Computed values

Task: estimate the PBEsol result for randomly placed Ti atoms on Al sites in RuAl (Pm-3m) (2.8 per 100 lattice sites, or 6% of the Al sites).
Answer: d_min(Ti–Ti) 3.05 Å, d_min(Ti–Al) 2.93 Å, d_min(Ti–Ru) 2.57 Å, d_min(Al–Al) 2.95 Å, d_min(Al–Ru) 2.56 Å and d_min(Ru–Ru) 2.93 Å